Ba2BiTaO6 (barium bismuth tantalum oxide) (I4/m), neutral oxygen vacancy defect (5-fold site), 30-atom host supercell; BLYP; theoretical energy gap between occupied and unoccupied states: 1.131 eV
wurtzite zinc oxide (P63mc), gallium substituting for zinc, 25% Ga substitution; GGA-PBE; theoretical energy gap between occupied and unoccupied states: 0.000 eV
GeSi3 (Cm), boron substituting for silicon (site 2 of 9), 11.1% B substitution; PBE+rVV10L; theoretical energy gap between occupied and unoccupied states: 0.000 eV
CdMn3Se4 (cadmium manganese selenide) (P3m1), bismuth substituting for selenium (site 4 of 4), biaxial ε∥ = +2.4% on (0001), 25% Bi; PBEsol0; theoretical energy gap between occupied and unoccupied states: 0.000 eV; net spin magnetization integrated over the cell: 14 μ_B; largest local spin magnetic moment μ_spin: 4.535 μ_B
In2SeS (R3m), antimony substituting for sulfur (site 1 of 2), 1 of 8 replaced; LDA; theoretical energy gap between occupied and unoccupied states: 0.000 eV
MgCd2Hg3Te6 (P3m1); r²SCAN; theoretical energy gap between occupied and unoccupied states: 0.246 eV
Si3Ge5 (Pmm2), under +0.75% of biaxial strain in the (100) plane ({110} on the underlying cubic axes); GFN1-xTB (tight binding); theoretical energy gap between occupied and unoccupied states: 0.069 eV
LiNbO2 (lithium niobite) (P63/mmc), neutral niobium vacancy defect, 32-atom host supercell; HSE (remark: doubtful: the step to a band edge, which was taken from another method's bands, may not hold here); theoretical energy gap between occupied and unoccupied states: 0.000 eV
CdMgBr2I2 (Pmm2), tellurium substituting for bromine (next to 2 Cd), 25% Te substitution; PBE0@PBE; theoretical energy gap between occupied and unoccupied states: 1.974 eV; net spin magnetization integrated over the cell: 1 μ_B; largest local spin magnetic moment μ_spin: 0.350 μ_B
Sr3In6PbAs5 (P-62m), middle pair; GGA-PBEsol; theoretical energy gap between occupied and unoccupied states: 0.000 eV
SnGe7 (tin germanide) (Cm), gallium substituting for tin, 1 of 4 replaced; GFN1-xTB (tight binding); theoretical energy gap between occupied and unoccupied states: 0.000 eV
CdHgSe2 (P3m1); r²SCAN+rVV10; theoretical energy gap between occupied and unoccupied states: 0.000 eV
Ge3Si (P3m1); GGA-PBEsol; theoretical energy gap between occupied and unoccupied states: 0.053 eV
CsMo3Se3 (cesium molybdenum selenide) (P63/m), tellurium substituting for selenium, 1 of 12 replaced; MS2; theoretical energy gap between occupied and unoccupied states: 0.000 eV
HfSeTe, neutral tellurium on the selenium site in a sheet, 48-atom host supercell; HSE; theoretical energy gap between occupied and unoccupied states: 0.100 eV
Si5C3 (P-43m); GGA-PBE; theoretical energy gap between occupied and unoccupied states: 0.000 eV
GeSi13 (R3m), gallium substituting for silicon (site 5 of 13), 2.56% Ga substitution; revTPSS; theoretical energy gap between occupied and unoccupied states: 0.000 eV
Ge7Si5 (Cm), bismuth substituting for germanium (site 4 of 7), 1 of 21 replaced; GFN1-xTB (tight binding); theoretical energy gap between occupied and unoccupied states: 0.000 eV
Ga2NAs (P3m1), oxygen substituting for nitrogen (site 2 of 2), 1 of 8 replaced; GGA-PBEsol; theoretical energy gap between occupied and unoccupied states: 0.000 eV
anatase-type ZrO2 (I41/amd), P substituting for O, 1 in 20; HSE06@PBE; theoretical energy gap between occupied and unoccupied states: 1.892 eV; net spin magnetization integrated over the cell: 1 μ_B; largest local spin magnetic moment μ_spin: 0.264 μ_B
Bi2OS2, silicon substituting for bismuth (4-fold site) in a sheet, 1 of 8 replaced; HSE03; theoretical energy gap between occupied and unoccupied states: 0.000 eV
Ge7Si (R3m), aluminum substituting for germanium (site 3 of 7), 1 of 28 replaced; GFN1-xTB (tight binding); theoretical energy gap between occupied and unoccupied states: 0.000 eV
Ga3PAsSb (P3m1), Sn substituting for Ga (next to 1 As and 3 P), 1 in 12; LDA; theoretical energy gap between occupied and unoccupied states: 0.000 eV
In4P3As (R3m), neutral P vacancy (site 1 of 3), 32-atom cell; r²SCAN; theoretical energy gap between occupied and unoccupied states: 0.000 eV